Sc₅AlN₆ in P31m by GGA-PBE → average electron effective mass 0.48 m₀